Calculated properties

Q: What does r2SCAN give for Rh2SbSc in I4/mmm, tetragonal?
A: The ε at σ_max in tension is 36 %.